Calculated properties

Calculations on the Na-Cu-Ca-Bi compound Na$_2$Cu$_2$CaBi$_2$ (R$\bar{3}$m) with PET-MAD-S 1.6 (machine-learned potential) yield an energy of formation of -0.37 eV per atom.
Calculations on indium aluminum antimonide (In$_4$Al$_3$Sb$_7$) (R3m) (R3m order with 29% unlike pairs) with PET-OMat-S (machine-learned potential) yield an energy of formation of -0.11 eV per atom.